Calculated properties

* O interstitial near the amorphous HfO$_{2}$/amorphous In$_{3}$GaZn$_{2}$O$_{8}$ interface, defect bonded to 2 In and 2 Zn at q = +2 and to 3 In and 1 Zn at q = -2, located in amorphous In$_{3}$GaZn$_{2}$O$_{8}$ 4.3 Å from interface 2: HISS (remark: one site in one model; includes a wider rearrangement of the stack; the defect moves or rebonds away from this site; not converged with the cell's size; the same calculation in HSE06 missed its lab check) +1/-2 trap level above the valence band edge of amorphous In$_{3}$GaZn$_{2}$O$_{8}$ 1.81 eV
* C on O's site with added H near the interface of amorphous Al2O3 on amorphous In3GaZn2O8, 0.3 Å into the amorphous Al2O3 from interface 1: TASK (remark: one site in one model; the glass itself may hold the carrier; the passivant doesn't stay bonded at the defect; includes a wider rearrangement of the stack; an unsure charge correction; its depth differs with its charge; the same calculation in HSE06 missed its lab check) +5/+3 trap level above the valence band edge of amorphous In$_{3}$GaZn$_{2}$O$_{8}$ 2.01 eV